compound & symmetry & case & theory & remark & result \\
\hline
ZnO & - & Au replacing Zn, total spin moment of 1 μB in the +2 charge state and 0 μB in the +1 charge state & HISS & such barriers missed their lab check, and real ones can be far lower & classical barrier for electron capture at charge state +2 (configuration-coordinate diagram) 1.19 eV; Marcus-theory energy barrier to electron capture, initial charge +2 1.64 eV; classical hole capture barrier at charge +1 from the configuration coordinate diagram 0.03 eV; Marcus hole-capture barrier, q = +1 0.04 eV \\
monoclinic HfO₂ & #14 & Mg replacing Hf next to Ti replacing Hf, total spin moment of 1 μB in the -1 charge state and 0 μB in the -2 charge state & hybrid DFT (HSE06) & one charge is never the lowest (negative U); such barriers missed their lab check, and real ones can be far lower & classical barrier for electron capture at charge state -1 (configuration-coordinate diagram) 2.02 eV \\
β-Ga2O3 & C2/m & S on O's site next to a vacancy of O, on the O site with 3 Ga neighbours at a mean 1.91 Å and the O site with 4 Ga neighbours at a mean 2.01 Å, net spin 1 μB at charge +3 and 0 μB at charge +2 & DFT (r2SCAN) & one charge is never the lowest (negative U); the same atoms are lower as another defect; the pair isn't bound at some charges; one charge would lose its carrier to a band; from an extrapolated curve; such barriers missed their lab check, and real ones can be far lower & classical barrier for electron capture at charge state +3 (configuration-coordinate diagram) 0.73 eV; Marcus-theory energy barrier to electron capture, initial charge +3 1.28 eV \\
monoclinic ZnGaInO₄ & #10 & Mg replacing Zn next to the F interstitial, cation-ordered structure, total magnetic moment 1 μB for q = 0 and 0 μB for q = -1 & HISS & the same atoms are lower as another defect; the carrier changes its orbital on the way; such barriers missed their lab check, and real ones can be far lower & classical barrier for electron capture at charge state 0 (configuration-coordinate diagram) 0.09 eV; Marcus-theory energy barrier to electron capture, initial charge 0 0.13 eV; Marcus hole-capture barrier, q = -1 0.01 eV \\
GaN & - & Cd replacing Ga next to a Ga monovacancy, total spin moment of 1 μB in the +1 charge state and 0 μB in the 0 charge state & DFT (r2SCAN) & the same atoms are lower as another defect; such barriers missed their lab check, and real ones can be far lower & classical barrier for electron capture at charge state +1 (configuration-coordinate diagram) 0.74 eV; Marcus-theory energy barrier to electron capture, initial charge +1 1.02 eV; Marcus hole-capture barrier, q = 0 0.01 eV \\
monoclinic ZrO₂ & #14 & Ir replacing Zr, total spin moment of 0 μB in the -1 charge state and 1 μB in the -2 charge state & HISS & a lower electronic state was found; one charge is never the lowest (negative U); the carrier changes its orbital on the way; one vibration describes it poorly; the host also self-traps holes; from an extrapolated curve; such barriers missed their lab check, and real ones can be far lower & classical hole capture barrier at charge -2 from the configuration coordinate diagram 2.41 eV; Marcus hole-capture barrier, q = -2 0.68 eV \\
α-quartz SiO₂ & - & C replacing O next to an O monovacancy, total spin moment of 1 μB in the -1 charge state and 0 μB in the -2 charge state & DFT (r2SCAN) & such barriers missed their lab check, and real ones can be far lower & classical barrier for electron capture at charge state -1 (configuration-coordinate diagram) 0.02 eV; Marcus-theory energy barrier to electron capture, initial charge -1 0.02 eV \\
MgO & - & Re replacing Mg, total spin moment of 2 μB in the +3 charge state and 3 μB in the +2 charge state & DFT (r2SCAN) & the carrier changes its orbital on the way; from an extrapolated curve; such barriers missed their lab check, and real ones can be far lower & classical hole capture barrier at charge +2 from the configuration coordinate diagram 0.10 eV \\
hexagonal La2O3 & P-3m1 & Cu on La's site, net spin 2 μB at charge +2 and 1 μB at charge +1 & DFT (r2SCAN) & it has rearranged away from the named sites; the same atoms are lower as another defect; one charge would lose its carrier to a band; the host also self-traps holes; from an extrapolated curve; such barriers missed their lab check, and real ones can be far lower & classical hole capture barrier at charge +1 from the configuration coordinate diagram 0.15 eV; Marcus hole-capture barrier, q = +1 0.15 eV \\
AlN & - & Ag replacing Al, total spin moment of 3 μB in the +1 charge state and 2 μB in the 0 charge state & DFT (r2SCAN) & such barriers missed their lab check, and real ones can be far lower & classical hole capture barrier at charge 0 from the configuration coordinate diagram 0.01 eV; Marcus hole-capture barrier, q = 0 0.01 eV \\
InP & - & Re replacing In, total spin moment of 1 μB in the +1 charge state and 0 μB in the 0 charge state & hybrid DFT (HSE06) & from an extrapolated curve; such barriers missed their lab check, and real ones can be far lower & classical hole capture barrier at charge 0 from the configuration coordinate diagram 0.59 eV \\
ordered Hf₀.₅Zr₀.₅O₂ & #7 & Sc replacing Hf next to an O monovacancy, 2Hf+2Zr-coordinated O site (mean 2.19 Å), net spin polarization 0 μB in the -1 charge state and 1 μB in the -2 charge state & DFT (r2SCAN) & the pair isn't bound at some charges; from an extrapolated curve; such barriers missed their lab check, and real ones can be far lower & classical barrier for electron capture at charge state -1 (configuration-coordinate diagram) 0.15 eV; Marcus-theory energy barrier to electron capture, initial charge -1 0.16 eV \\